1. reduced-density amorphous InGaZnO4 (ρ = 5.24 g cm⁻³), In atom (bonded to 4 O and 1 H; to 5 O without the defect; 1.83 Å from the defect) at an O vacancy holding one H (charge +1; as H on metal; the missing O was bonded to 2 In and 2 Zn; nearest metals Zn at 1.7 Å, In at 2.3 Å, Zn at 2.4 Å, In at 2.8 Å and Zn at 4.3 Å): HSE06 on r2SCAN geometries (remark: such values missed their lab check, which had only other elements; a learned potential made the glass; includes a lasting rearrangement of the glass) quadrupole coupling C_Q of ¹¹⁵In -177 MHz